Simulation summary

Formula, Symmetry, Case, observed, Method, Result
Ta₂ScN₂, #166, -, -, DFT (r2SCAN), bulk elastic modulus 269 GPa
chalcopyrite copper gallium ditelluride, -, -, "density = 5.99 g/cm³ (chalcopyrite), cohesive energy = 3.239 eV per atom (heat of atomization)", r2SCAN+rVV10, mass per unit volume 5.99 g/cm3; cohesive energy of the solid 3.36 eV atom⁻¹
sodium tetrathiotantalate(100) surface, #114, -, -, DFT (r2SCAN), surface energy γ 0.26 J/m^2
Ti2ON, R-3m, (10-14) surface, -, the study of adsorption in HSE06 (starting from r2SCAN's structures), Ead of H using HSE06 -0.41 eV
ScCoPtGa, F-43m, -, -, DFT (r2SCAN), mass per unit volume 10.25 g/cm3; formation energy ΔEcp relative to the most competing phases 89 meV per atom; cohesive energy of the solid 5.09 eV atom⁻¹; DOS at EF 0.26 per eV per atom
Cs2PtTe2S, P-1, -, -, r2SCAN+rVV10, bulk elastic modulus 19 GPa
Ag2Si2O5, Pbcm, -, -, hybrid DFT (HSE06), calculated Eg (direct) 3.24 eV
Nb₅In₄CuO₂₀, #13, -, -, DFT (r2SCAN), maximum local magnetic moment 1.02 μB; μ0M 0.00 T; ferromagnetic stabilization energy relative to the lowest competing magnetic order -8 meV per magnetic atom
Nb3Mo3Tc, Pnma, -, -, DFT (r2SCAN), shear elastic modulus 108 GPa; modulus of elasticity 281 GPa
Rh₃CaTe₆(0001) surface, #162, -, -, DFT (r2SCAN), WF 3.19 eV
PtHgCd2, Fm-3m, (210) surface, -, r2SCAN+rVV10, surface energy γ 0.77 J/m^2
B₃₇N₃₅(310) surface, #8, -, -, DFT (r2SCAN), surface energy γ 3.30 J/m^2